GGA-PBEsol predicts that Hf₂RuCu (P4/mmm, tetragonal) has a density of states within about 0.2 eV of the Fermi level of 0.702 states/eV per atom, a mean Fermi velocity of 3.587 10⁵ m/s, a shear modulus (Hill average) of 66.43 GPa, a Young's modulus (Hill average) of 176.4 GPa, an elastic constant C11 of 272.9 GPa and an elastic constant C12 of 130.7 GPa.
HSE predicts that K3ZnF6 (P-1) has a bulk modulus of 35 GPa.
GGA-PBEsol gives Sr2IrZn (R3m) a phonon-limited resistivity at 300 K of 25.1 μΩ cm.
r²SCAN gives InGa₃PSb₂As (Pmm2, orthorhombic) (ε = -3% along [001], all other strain components zero) a calculated smallest direct gap of 0.327 eV.
r²SCAN gives Co2Ni3Cu (P4/mmm) a volume of 10.7 Å³/atom.
PET-OMAD-S (machine-learned potential) predicts that Cd₂Al (P6̄2m, hexagonal) (remark: without LO-TO splitting) has a top optical phonon of 210 cm-1.
HISS+SOC predicts that BaSr₂Ca₂O₅ (C2/m, monoclinic) has a calculated smallest direct gap of 5.249 eV.
r²SCAN gives TiGa (P4/mmm, tetragonal) a density of 5.749 g/cm³, a mean distance to the nearest neighbour of 2.817 Å, a lattice constant a of 2.829 Å and a mean distance from the Ga site to its 12 nearest neighbours of 2.921 Å.
HSE gives KNa₄CuO₂Se (P4/mmm, tetragonal) a calculated band gap of 2.81 eV.
r²SCAN predicts that YInSc2Ga2N6 (Cm) (on the lattice of YInSc2Al2N6) (remark: without LO-TO splitting) has a top optical phonon of 677 cm-1.
GGA-PBEsol predicts that strontium pyroniobate (Sr₂Nb₂O₇) (C2/m, monoclinic) has an elastic Debye temperature of 309.8 K.
GGA-PBEsol predicts that CaMg₂Te₃ (C2/m, monoclinic) has a calculated band gap of 1.07 eV.
rMS-RPBEl gives Ga3Al2P2Sb3 (R3m) (remark: doubtful: it includes the strain energy of another functional's geometry) an energy of formation of -0.27 eV/atom.
rVV10 gives Nb₄C₂SeSTe₂ (Cm, monoclinic) ((100) plane strained biaxially by +1%) (remark: without LO-TO splitting) a top optical phonon of 547 cm-1.
HSE predicts that aluminium antimonide (AlSb) (P6₃/mmc, hexagonal) (+2% biaxial strain parallel to (0001), zero out-of-plane strain) has a lowest optical phonon at the zone centre (negative if imaginary) of 95.76 cm⁻¹.
MACE-MPA-0 (machine-learned potential) predicts that V2MoRu (P4/mmm) has a shear modulus (Hill average) of 95.27 GPa, a Young's modulus (Hill average) of 255.3 GPa, an elastic constant C11 of 383.2 GPa, an elastic constant C12 of 220.7 GPa, an elastic constant C13 of 186.1 GPa and an elastic constant C33 of 437.7 GPa.
SevenNet-0 (machine-learned potential) gives Cu2TlAlOSe3 (P1) an energy of formation of -0.62 eV/atom.
PET-OMAD-S (machine-learned potential) gives In₂N (P6₃mc, hexagonal) (keeping the Sc₂N lattice) (remark: without LO-TO splitting) a top optical phonon of 333 cm-1.
HSE gives RuAl₅ (P3̄m1, trigonal) (remark: without LO-TO splitting) a top optical phonon of 352 cm-1.
GGA-PBEsol gives MgMo2O4 (Fd-3m) a density of states within about 0.4 eV of the Fermi level of 0.474 states/eV per atom.
PET-OMat-S (machine-learned potential) predicts that Cs2NiF5 (P4/mmm) (-3.6% uniaxial strain along [001]) has a volume of 21.6 Å³/atom.
DD-RSH-CAM gives KHBr₂ (C2/c, monoclinic) a calculated smallest direct gap of 7.907 eV.
r²SCAN predicts that ZrTiV₂S₈ (C2/m, monoclinic) (remark: doubtful: it includes the strain energy of another functional's geometry) has an energy of formation of -1.28 eV/atom.
HSE06+BSE predicts that Kr (Pm-3n) (at 3 GPa) has a refractive index at 589 nm with excitons of 1.638. In the lab, Kr (solid, Fm-3m) at ambient pressure shows a refractive index of 1.346 (at 546.1 nm, solid at the triple point).